First-principles data

When adsorbed CO$_{2}$ on Hf/N-terminated HfN(100) is calculated with rev-vdW-DF2 (remark: the program warned about an electronic state), the change in zero-point energy upon adsorption is 0 eV, the Bader charge on the adsorbate (net) is -1.16 e, the work-function difference between the surface with and without the adsorbate, one adsorbate per 1.03 nm² is 0.73 eV and the highest harmonic vibrational frequency of the adsorbate is 1530 cm⁻¹.
When an O atom (bonded to 4 Zn; 2.65 Å from the defect) at interstitial H (charge +1; as a hydroxyl; nearest metals Zn at 2.3 Å, Zn at 2.4 Å, Zn at 2.4 Å, Zn at 2.6 Å and Zn at 2.6 Å) in a-In-Zn-O (cation ratio In:Zn = 1:3) is calculated with LAK on r2SCAN geometries (remark: such values missed their lab check; a learned potential made the glass), the ¹⁷O C_Q is 3.79 MHz.
When an O vacancy (charge +1; the missing O was bonded to 2 In and 1 Ga; nearest metals Ga at 1.9 Å, In at 2.2 Å, In at 2.3 Å, Zn at 2.9 Å and In at 3.7 Å) in amorphous phase of In-Ga-Zn-O with 1:2:1 cation stoichiometry is calculated with HSE (remark: not checked against measurements; a learned potential made the glass), the relative energy referenced to the average of the two adjacent charge states (if positive, not stable at any Fermi level) is 0.17 eV.
We ran r2SCAN-D4/SMD//B3LYP-D4 on the aqueous reaction of HF$_{2}$⁻ and NH$_{4}$⁺ with Si(NHSiH$_{3}$)$_{2}$(OH)-NHSiH$_{3}$ (a model cluster for Si3N4) that breaks the Si–N bond (3 more waters included explicitly, 1 mol dm⁻³ etchant with its components already associated, proceeds associatively) (remark: this method missed its lab check) and found that its ΔG of the reactant complex vs. separated reactants (25 °C) is 26.9 kJ/mol, its Gibbs free energy of the first transition state (Si-F bond formation) relative to the separated reactants at 25 °C is 51.9 kJ/mol, its relative Gibbs energy of the intermediate adduct (25 °C, separated reactants taken as zero) is -4.0 kJ/mol, its ΔG(isolated reactants → transition state 2) for cleavage of the Si–N bond at 25 °C is 3.8 kJ/mol and its G(product complex) − G(separated reactants) at 25 °C is -37.6 kJ/mol.
When nitrogen substituting for oxygen in amorphous indium zinc oxide with In:Zn = 1:1 (at the oxygen site whose three bonds to indium measured 2.08, 2.12 and 2.15 Å before defect formation) is calculated with HSE06 (relaxed in HSE06) (remark: a learned potential made the glass; not checked against measurements, and a related check on crystals missed; the RPA puts such levels lower in energy; one site in one model; may include the glass's own relaxation; includes a lasting rearrangement of the glass), the (+1/-1) level's depth below the conduction band minimum is 0.90 eV.
When gaseous InMe2Ph (name: dimethyl(phenyl)indium) is calculated with binary-encounter-Bethe (BEB) theory on Hartree-Fock orbitals with an ωB97M-V threshold (remark: not checked against measurements), the 10 eV total electron ionisation (EI) cross-section is 0.451 Å², the 12 eV total electron ionisation (EI) cross-section is 1.76 Å², the 15 eV total electron ionisation (EI) cross-section is 3.94 Å², the 20 eV total electron ionisation (EI) cross-section is 8.81 Å², the 30 eV total electron ionisation (EI) cross-section is 15.7 Å² and the 50 eV total electron ionisation (EI) cross-section is 21.5 Å².
When C on As's site at the As core of the Lomer edge dislocation in GaAs (space group F-43m) (Burgers vector 1/2⟨110⟩, line along ⟨110⟩, glide plane (001), core structure: 5/7 ring, one defect per 16.0 Å of line) is calculated with HSE06 on r2SCAN geometries (remark: the same calculation in r2SCAN missed its lab check in Si; includes the potential of a charged line, which depends on the cell; the crystal between the cell's cores is strongly sheared), the defect–dislocation interaction energy, attraction counted as positive, Fermi energy 0.28 eV above the valence band edge is 1.47 eV and the defect–dislocation interaction energy, attraction counted as positive, Fermi energy 0.69 eV above the valence band edge is 1.47 eV.
When gaseous Sc(triaz)3 (triaz: 1,3-diisopropyltriazenido) is calculated with PBE0-D3(BJ), the d_Sc-N (central atom-ligand bond) is 2.193 angstrom, the IAO charge on the central Sc is 1.27 e and the q$_{Bader}$(Sc), central atom is 2.12 e.
When the gas-phase electron-impact dissociative ionization e + HNCO → NCO⁺ + H + 2e (parent molecule: isocyanic acid) is calculated with ωB97M-V//ωB97X-D3(BJ), the thermochemical threshold at 0 K is 16.37 eV.
We ran a collision-limit estimate on ωB97M-V//PBE0-D3(BJ) on the gas-phase reaction In(NH2)3 → In(NH2)2 + NH2 (remark: not checked against measurements) and found that its upper-bound log10 k(p→∞) at 200 °C, with k in s⁻¹ is -14.8, its upper-bound log10 k(p→∞) at 300 °C, with k in s⁻¹ is -9.0 and its upper-bound log10 k(p→∞) at 400 °C, with k in s⁻¹ is -4.9.
We ran TASK on r2SCAN geometries on 4H-SiC (P63mc) with Al on 6.25% of the Si sites (3.0×10²¹ cm⁻³) (periodic array of neutral dopants, site beside 4 C (hexagonal), at the undoped r2SCAN lattice, site symmetry 3m, no spin-orbit coupling) (remark: the same calculation in HSE06 missed its lab check; another form is close in energy, and other methods may prefer it) and found that its calculated shift in band-gap energy when the undoped host is given as many holes, balanced by a uniform negative background charge is 0.078 eV, its optical effective mass for the same hole doping modelled by a uniform neutralising background instead of dopants is 1.09 m_e and its unscreened plasma frequency ħω_p (undoped host, same hole density, compensating jellium) is 1.96 eV.
When a single Mo adatom on the W(110) surface whose outermost layer is one-quarter Ta is calculated with transition-state theory on PBEsol with r2SCAN+rVV10's prefactor (remark: not checked against measurements; the added element's arrangement is assumed), the rate constant k$_{hop}$(25 °C) per path, easiest direction is 1.6e-11 s⁻¹, the rate constant k$_{hop}$(100 °C) per path, easiest direction is 7.5e-07 s⁻¹, the rate constant k$_{hop}$(250 °C) per path, easiest direction is 0.16 s⁻¹ and the rate constant k$_{hop}$(400 °C) per path, easiest direction is 140 s⁻¹.
When a C atom (bonded to 2 H and 2 C) of intact adsorbed Si(nPr)(OMe)3 on hydroxylated (-111) surface of monoclinic HfO$_{2}$ with 2.3 terminal and 2.3 bridging OH groups per nm² (surface coverage 0.76 nm⁻²) is calculated with HSE06 ΔSCF on r2SCAN+rVV10 geometries (remark: its lab check passed, but had no case like this), the C 1s XPS peak position on a binding-energy scale zeroed at the adsorbate-free surface's vacuum level and calibrated with one measured line is 289.37 eV.
We ran B2GP-PLYP-D3(BJ)//ωB97X-D3(BJ) on the dissociation of CF3OCHF2 into CHF2OCF2 and F in the gas phase (parent molecule: difluoromethyl trifluoromethyl ether) (remark: not checked against measurements) and found that its bond strength (BDE, 0 K) is 5.31 eV.
We ran B2GP-PLYP-D3(BJ)//ωB97X-D3(BJ) on the gas-phase electron-impact dissociative ionization e + HNCO → HNC⁺ + O + 2e (parent molecule: isocyanic acid) (remark: this method's mean absolute error is over its lab check's limit) and found that its thermochemical threshold at 0 K is 17.81 eV.
We ran scalar-relativistic PBE0 on an isolated system of one neutral tellurium atom and one neutral lanthanum atom (state: lowest found, energy reference: free atoms) (remark: not checked against measurements) and found that its V(r = 1.4 Å) is 75.28 eV, its V(r = 1.5 Å) is 52.41 eV, its V(r = 1.6 Å) is 36.34 eV, its V(r = 1.8 Å) is 16.11 eV, its V(r = 2 Å) is 4.832 eV and its V(r = 2.2 Å) is -0.831 eV.
We ran r²SCAN on an O atom (bonded to 2 In and 1 Ga; 3.01 Å from the defect) at an O vacancy holding one H (charge +1; as H on metal; the missing O was bonded to 1 In and 2 Ga; nearest metals Zn at 2.0 Å, In at 2.3 Å, Ga at 2.7 Å, Ga at 3.1 Å and Ga at 3.4 Å) in amorphous phase of In-Ga-Zn-O with 1:4:1 cation stoichiometry (remark: not checked against measurements; a learned potential made the glass; includes a lasting rearrangement of the glass; without the cell's charged background, about 0.2 eV higher per unit of positive charge; with the core hole its sign may differ) and found that its initial-state O 1s core-level shift (CLS) from the mean O binding energy in the defect-free film is -0.01 eV and its initial-state O 1s core-level shift (CLS) from the same atom's binding energy in the pristine structure is -0.09 eV.
When S at the Σ13 symmetric tilt grain boundary of bcc Mo with boundary plane (431) and tilt axis [-111] (best interstitial site found, one segregated atom per 1.01 nm² of boundary plane) is calculated with r²SCAN (remark: this method missed its lab check), the segregation energy relative to a substitutional site in bulk Mo (negative = favorable segregation) is -2.10 eV.
We ran GGA-PBEsol on Zn and Si co-doped wurtzite Al$_{0.67}$Sc$_{0.33}$N (4.17% and 4.17% of cation sites, respectively) (zero stress, one Al$_{28}$Sc$_{16}$Si$_{2}$Zn$_{2}$N$_{48}$ special quasirandom structure (SQS), single-domain) (remark: not checked against measurements) and found that its elastic stiffness constant C$_{11}$ is 290 GPa, its elastic stiffness constant C$_{12}$ is 145 GPa, its elastic stiffness constant C$_{13}$ is 132 GPa, its elastic stiffness constant C$_{33}$ is 186 GPa and its elastic stiffness constant C$_{44}$ is 91 GPa.
When carbon at the oxygen position neighboring hafnium at the gallium position in β-gallium oxide (space group C2/m) (-1 charge state, on 6-fold gallium and 4-fold oxygen sites, in C1 symmetry) is calculated with HSE06 at r2SCAN's lattice, the interatomic distance d_C–Ga from the defect C, averaged over 2 adjacent Ga atoms is 1.889 angstrom.
We ran r2SCAN+rVV10 on tBuNH2 adsorbed on bare anatase TiO2(101) (coverage 0.86 per nm², intact) and found that its Bader charge on the adsorbate (net, positive for electron loss) is 0.12 e and its vacuum level shift ΔE$_{vac}$ due to adsorption is -0.81 eV.
We ran B2GP-PLYP-D3(BJ)//ωB97X-D3(BJ) on the gas-phase ion-pair formation e⁻ + YH(OEt)2 → YH(OEt)⁺ + OEt⁻ + e⁻ (remark: not checked against measurements) and found that its thermochemical threshold at 0 K is 9.00 eV.
We ran ωB97X-D3(BJ) on gaseous RhCp(N2) (name: (cyclopentadienyl)(dinitrogen)rhodium) (remark: a ground state's spin is unsure) and found that its minimum center–ligand bond length r(Rh–C) is 2.213 angstrom, its longest Rh–C distance from the central atom to a ligand is 2.319 angstrom, its distance between the central Rh atom and a coordinating N atom is 2.014 angstrom and its cyclopentadienyl–rhodium–nitrogen angle is 141 deg.
When the reaction HBr(g) → Br(surface) + 1/2 H2(g) on initially unpassivated, dimerized germanium (100) in the buckled p(2×2) structure, after adsorbing 1.6 bromine atoms per nm² (surface unit cell of 1.28 nm²) is calculated with HSE06//r2SCAN+rVV10 (remark: r2SCAN+rVV10 missed its lab check on metals), the mean ΔE$_{rxn}$ from zero up to this coverage is -1.30 eV.